HSE06 on r2SCAN geometries predicts that an O atom (bonded to 1 In, 2 Ga and 1 Zn; 3.96 Å from the defect) at interstitial H (charge -1; as H on metal; nearest metals Ga at 1.8 Å, Zn at 1.8 Å, Zn at 2.0 Å, Ga at 2.7 Å and In at 3.5 Å) in melt-quenched amorphous InGaZnO4 (quench rate 270 K/ps) (remark: such values missed their lab check; a learned potential made the glass; usually not the lowest form at this charge) has a ¹⁷O QCC (C_Q) of -2.58 MHz.